DFT results

| Crystal | Space group | Case | Functional | Remark | Result |
|---|---|---|---|---|---|
| Co substituting for Al at the (211) twin boundary in θ-CuAl2 | - | boundary loaded with 1.36 solute atoms per nm² | PBEsol + Landauer transport | the same calculation in r2SCAN missed its lab check on pure metals' clean boundaries; may include another fault beside the boundary; what a magnetic solute adds depends strongly on the functional; the functionals differ on the solute's moment; may not be converged; its magnetic state is unsure | RA of the spin-up channel alone 2.09 fΩ m²; spin-down resistance-area product 2.09 fΩ m² |
| amorphous Si3N4 surface with 4.3 F atoms and 4.3 NH groups per nm² | - | reaction N-H* + Ru(tmm)(CO)3 → N-Ru(CO)3(tmm·H)* (Ru(tmm)(CO)3 = tricarbonyl(trimethylenemethane)ruthenium), cell footprint 1.16 nm², gas pressure set to 10 Pa | transition-state theory on HSE06-D3(BJ)//r2SCAN+rVV10 | r2SCAN+rVV10 missed its lab check on sticking probabilities; its edge-sharing tetrahedra may be unusually reactive; one patch of a glass that a learned potential made; the saddle may be that of another motion; the slab has a lower form | Arrhenius activation energy of the surface reaction starting from the adsorbed state at 250 °C 1.49 eV; log10 of the rate constant from the adsorbed state in s⁻¹ at 250 °C -1.9; log10 of the reverse rate constant in s⁻¹ at 250 °C 1.7; log₁₀ of the forward reaction rate per surface site (s⁻¹) at 250 °C, back reaction ignored -8.5 |
| GaAs(110), with one OH on each top Ga and one H on each top As | - | etch step *AsH + HF(g) → F (on 1 Ga) + *AsH-H (HF splitting its H-F bond), 1.35 nm² cell | r2SCAN+rVV10 | the surface is metastable, as it has a lower form | d(As–H) of the new bond in the product 1.50 Å |
| hafnium nitride | Fm-3m | Ru diffusion via vacancies, replacing hafnium, with a hafnium-site vacancy as its partner | PBEsol on r2SCAN geometries | not checked against measurements; a lower path may be missing; activation energies built on it missed their lab check | migration barrier in all three dimensions 2.75 eV; highest saddle-point energy for solute jumps, relative to the most stable solute–vacancy pair 2.77 eV |
| reaction Ni(CH2CHCH2)(Cp)* → Ni(Cp)* + CH2CHCH2* on Ni(111) | - | - | RPBE//rev-vdW-DF2 | the path may rise further; only an estimate, as no saddle converged; the reactant is unbound in this method, so this means little | activation energy (Ea) relative to the adsorbed reactant state 0.54 eV |
| SiBr3CH3/C54-TiSi2(111) (Si-terminated) | - | - | rev-vdW-DF2 | this method missed its lab check on binding energies | ΔG of adsorption at 200 °C and a pressure of 10 Pa, harmonic adsorbate model 0.83 eV; ΔG of adsorption at 300 °C and a pressure of 10 Pa, harmonic adsorbate model 1.09 eV; ΔG of adsorption at 400 °C and a pressure of 10 Pa, harmonic adsorbate model 1.34 eV |
| amorphous HfO2 surface with an OH density of 6.7 nm⁻² | - | reaction [C4H4N]* + HfCl4 → Cl* + [C4H4N]HfCl3 at a full inhibitor layer of pyrrole (bound by pyrrole + OH* → C4H4N* + H2O; 3.3 per nm²), less one molecule per cell,, in-plane cell area 1.19 nm² | HSE06-D3(BJ)//r2SCAN+rVV10 | not checked against measurements; from a constrained structure, not a true saddle; one patch of a glass that a learned potential made; the products lie above the transition state | TS energy relative to separated reactants -1.07 eV |
| amorphous In-Ga-Zn oxide (In:Ga:Zn = 1:3:6) | - | O atom (bonded to 1 Ga and 3 Zn; 3.18 Å from the defect) at an O vacancy (charge +2; the missing O was bonded to 1 Ga and 2 Zn; nearest metals Zn at 1.9 Å, Ga at 2.4 Å, Zn at 2.5 Å, Ga at 2.8 Å and Zn at 3.6 Å) | r²SCAN | such values missed their lab check; a learned potential made the glass | ¹⁷O quadrupole coupling C_Q (eQV_zz/h) -2.78 MHz; asymmetry ηQ of the quadrupole coupling tensor 0.22 |
| low-density a-InGaZnO4 (ρ = 5.24 g/cm³) | - | O atom (bonded to 1 In, 1 Ga and 1 Zn; 3.87 Å from the defect) at an O vacancy holding two H (charge +2; as one H on metal and a hydroxyl; the missing O was bonded to 2 Ga and 1 Zn; nearest metals Ga at 1.9 Å, Ga at 1.9 Å, Zn at 2.6 Å, In at 3.6 Å and Ga at 3.8 Å) | r²SCAN | such values missed their lab check; a learned potential made the glass | ¹⁷O quadrupole coupling C_Q (eQV_zz/h) 5.16 MHz; asymmetry ηQ of the quadrupole coupling tensor 0.36 |
| Co | P63/mmc | cleavage through a sheet of In on Co sites in the (0001) plane, 4.78 In per nm² or 1 per 4 primitive cells of the plane, neutral cell, cut between atomic planes 1.98 Å apart | r2SCAN on rescaled PBEsol geometries | not checked against measurements | Griffith work of fracture after relaxation (both fracture surfaces together) 2.58 J m⁻² |
| gaseous ScH3 | - | name: scandium trihydride | r2SCAN-D4//ωB97X-D3(BJ) | not checked against measurements | vertical ionization energy 9.69 eV; adiabatic ionisation energy to the rearranged cation 7.27 eV; vertical electron affinity 0.80 eV; electron affinity (adiabatic) 1.00 eV; vertical photodetachment energy of the anion 1.17 eV |
| (110) surface of silicon with every outermost atom terminated by a single hydrogen atom | - | etch step Cl2(g) → Cl (on a further H) + Cl (on the site's own Si and its neighbour Si), with the surface's Si-Si (the named bond) and Si-H parted, which frees HCl (the first reaction of Cl2 near the Si-Si chain bond of (*Si)(*SiH)SiCl2; once the site has reacted with 1 HCl), A_cell = 1.25 nm² | transition-state theory on rev-vdW-DF2//r2SCAN+rVV10 | r2SCAN+rVV10 missed its lab check on barriers; another bond may react more easily | base-10 logarithm of the reaction rate in s⁻¹ per unoccupied site, starting from the gaseous reactant at 1 Torr and 25 °C 1.1; base-10 logarithm of the reaction rate in s⁻¹ per unoccupied site, starting from the gaseous reactant at 1 Torr and 250 °C 1.8; base-10 logarithm of the reaction rate in s⁻¹ per unoccupied site, starting from the gaseous reactant at 1 Torr and 600 °C 2.3; log10(k/s⁻¹) for barrier crossing from the adsorbed state at 25 °C 6.9; log10(k/s⁻¹) for barrier crossing from the adsorbed state at 250 °C 9.1; log10(k/s⁻¹) for barrier crossing from the adsorbed state at 600 °C 10.3 |